| Compound | Space group | System | Method | Remark | Theoretical min. direct gap [eV] | expt. |
|---|---|---|---|---|---|---|
| YScInN3 | P4/nmm | (100) surface, 9.9 Å film | HSE06 | - | 1.342 | - |
| MgCuP (10-10) surface | P-62m | 21.7 Å thick layer | HSE06 | - | 0.489 | - |
| InB3N4 | P3m1 | (11-20) surface, 5.5 Å film | HSE12s | doubtful: the cells may differ in a second way, such as a distortion that only some of them made, so their differences needn't come from the stated change | 2.001 | - |
| barium aluminum sulfide (BaAl2S4) | P4/nbm | - | HSE06 | - | 4.971 | BaAl2S4 (cubic, Pa-3): band gap 4.1 eV |